First-principles data

| formula | symmetry | method | 90th-percentile phonon energy weighted by contribution to ionic screening [meV] |
|---|---|---|---|
| CaSiN2 | Cc, no. 9 | r2SCAN+rVV10 | 127 |
| YCa3BC5 | Pm, no. 6 | r2SCAN | 71 |
| ZrNa2Br6 | P-31m, no. 162 | r2SCAN+rVV10 | 32 |
| Rb2Ge2O5 | R32 | r2SCAN+rVV10 | 106 |